DFT results

1. CsRbPuBr6 (space group Cc): r2SCAN+U magnitude of the spin contribution to the plutonium magnetic moment in the presence of SOC 3.82 μ_B, total ms (with SOC) 3.87 μB per formula unit